A Ga-for-Zr substitution paired with a Cl-for-O substitution in monoclinic zirconia (P21/c) (charge -1, spin 1/2, on the O site with 3 Zr at a mean 2.09 Å, about C1 symmetry, nucleus: Zr with 7 O at 2.05 to 2.30 Å, 3.29 Å from the atom with the most spin) was studied in HSE06 (remark: hardly checked against measurements for such a metal; this charge is never the stable one; much of the isotropic part may be the PAW potential's error; the isotropic part is numerically unsure by about 3 MHz; the orbital term is left out, and may be large; the isotropic part lacks core polarization), where its smallest-magnitude principal value of the ⁹¹Zr hyperfine tensor equals 6.20 MHz, its ⁹¹Zr hyperfine interaction tensor eigenvalue of second-largest magnitude equals 8.74 MHz and its largest-magnitude principal value of the ⁹¹Zr hyperfine tensor equals 10.5 MHz.